First-principles data

With ωB97M-V//PBE0-D3(BJ), we obtain for the gas-phase reaction Ti(NMe2)3(O2CH) → TiH(NMe2)3 + CO2 (remark: not checked against measurements) a reaction enthalpy at 298 K of 153.3 kJ/mol, a Gibbs energy of reaction at 298 K and 1 bar of 110 kJ/mol, a Gibbs energy of reaction at 500 K and 1 bar of 79 kJ/mol and a Gibbs energy of reaction at 700 K and 1 bar of 48 kJ/mol.

With ωB97X-D3(BJ), we obtain for gaseous GaCl2Br (name: bromodichlorogallium) a Ga-Cl distance (center to ligand) of 2.110 Å, a Ga-Br distance of 2.244 Å, a Br-Ga-Cl angle of 120 degrees and a Cl-Ga-Cl angle of 119 degrees.